Simulation summary

## Ba3O5V(101) surface [P4/ncc, #130]
DFT (r2SCAN) results
remark: on (101), next to Ba and O
r2SCAN dissociative adsorption energy of H2 (adjacent fragments): -0.99 eV

## BiCu3Hf4(001) surface [I4/mmm, #139]
DFT (r2SCAN) results
remark: on (001), next to Bi
r2SCAN dissociative adsorption energy of H2 (adjacent fragments): 2.91 eV

## NaNb2O5(100) surface [C2/m, #12]
DFT (r2SCAN) results
remark: on (100), next to Na, Nb and O
r2SCAN dissociative adsorption energy of H2 (adjacent fragments): 0.55 eV

## As34Ga37(10-10) surface [P3, #143]
DFT (r2SCAN) results
remark: on the second side of (10−10), next to As and Ga
r2SCAN dissociative adsorption energy of H2 (adjacent fragments): -0.62 eV

## ThCo2Si2 [I4/mmm], (001) surface
DFT (r2SCAN) results
remark: on the Th side of (001), next to Si and Th
r2SCAN dissociative adsorption energy of H2 (adjacent fragments): -0.58 eV

## cerium monosilicide(010) surface [Cmcm, #63]
DFT (r2SCAN) results
remark: on (010), next to Ce
r2SCAN dissociative adsorption energy of H2 (adjacent fragments): -1.00 eV

## Ca3Mo2O7(100) surface [Cmc2_1, #36]
DFT (r2SCAN) results
remark: on (100), next to Ca and O
r2SCAN dissociative adsorption energy of H2 (adjacent fragments): -0.02 eV

## Al2Br6Pr3Tb3(100) surface [Fmmm, #69]
DFT (r2SCAN) results
remark: on the PrTbAlBr side of (100), nearest to Al
r2SCAN dissociative adsorption energy of H2 (adjacent fragments): -0.83 eV